Calculated properties

[an optimally tuned hybrid with spin-orbit coupling] monoclinic Tl2TeO3 in P21/c: calculated energy gap = 3.32 eV
[HSE06] orthorhombic SnHgCu2Te2Se2 in Fmm2: calculated energy gap = 0.16 eV
[r²SCANh] triclinic ordered ScTa0.25Nb0.75P2O12S in P1: calculated energy gap = 3.99 eV
[r²SCAN] cubic Ru2TaY in Fm-3m: calculated energy gap = 0.00 eV